Within hybrid DFT (HSE06), La2AuAlSe5 [Cmc2_1] is found to have a computed minimum vertical gap between the valence and conduction bands of 1.84 eV, a computed band-gap energy (incl. SOC) of 1.75 eV and a computed smallest direct gap including spin–orbit coupling (SOC) of 1.76 eV.
Sc3Rh2Au [P4/mmm] was studied in DFT (r2SCAN), where its mean Bader basin volume V_Bader of Sc equals 10.4 Å^3, its mean Bader basin volume V_Bader of Rh equals 23.9 Å^3 and its mean Bader basin volume V_Bader of Au equals 26.1 Å^3.
Ca2YRuO6 [Pc] was studied in DFT (r2SCAN), where its ΔHf equals -2.73 eV/atom.
Within DFT (r2SCAN), ZrTiNi2Cu2Al2 [P-4m2] is found to have an Im ε_inter at ħω = 0.5 eV of 14, an Im ε_inter at ħω = 0.75 eV of 50, an Im ε_inter at ħω = 1 eV of 43, an Im ε_inter at ħω = 1.25 eV of 30, an Im ε_inter at ħω = 1.5 eV of 21 and an Im ε_inter at ħω = 2 eV of 13.